Calculated properties

According to PBEsol on r²SCAN+rVV10 geometries, a slab model of the orthorhombic Pca21 Hf0.5Zr0.5O2 (100) surface (free-standing, 6 cation layers) (polar axis c, Hf and Zr in alternate planes, 1×2 cell, bare, doped with 2 Y for Hf and 1 O vacancy per 51 Å² cell, dopants in the outermost cation layer at the face with the lower vacuum level before doping) (remark: the same calculation in r2SCAN+rVV10 missed its lab check; the doped film is only metastable; the doped film is only metastable with the dopants in the middle) has a segregation energy of Y dopants from mid-film sites (negative if energetically favourable) of -0.434 eV per Y. According to r²SCAN on r²SCAN+rVV10 geometries, a free-standing (101) film of 6 cation layers cut from tetragonal (P42/nmc) HfO2 (indexed on a 3.6 × 3.6 × 5.2 Å cell, 1×2 cell, bare, doped with 2 Y for Hf and 1 O vacancy per 89 Å² cell, dopants in the second cation layer) (remark: the same calculation in r2SCAN+rVV10 missed its lab check; the doped film is only metastable; the doped film is only metastable with the dopants in the middle) has a segregation energy of Y dopants from mid-film sites (negative if energetically favourable) of -0.555 eV per Y. According to r²SCAN+rVV10, a free-standing (01-12) film of 8 cation layers cut from α (corundum, R-3c) Al2O3 (indexed on a 4.8 × 4.8 × 13.0 Å cell, 2×2 cell, bare, doped with 1 Y for Al per 97 Å² cell, dopants in the outermost cation layer) (remark: this method missed its lab check) has a segregation energy of Y dopants from mid-film sites (negative if energetically favourable) of -2.520 eV per Y.